Task: estimate the HSE06 result for N on O's site next to Zn on In's site in bixbyite In2O3 in Ia-3 (charge +3, spin 1/2, on the In site with 6 O at a mean 2.19 Å, about C1 symmetry, nucleus: In with 6 O at 2.12 to 2.31 Å, 3.39 Å from the atom with the most spin).
Answer: e²Qq/h of ¹¹⁵In 178 MHz, electric field gradient asymmetry parameter 0.40, net unpaired spin inside the atomic Voronoi polyhedron 0.006 electrons, Ns↑ − Ns↓ in the atom's PAW sphere 0.002 electrons, local p-channel spin population (PAW-sphere projection) 0.003 electrons and d-orbital spin population in the atom's PAW sphere 0.002 electrons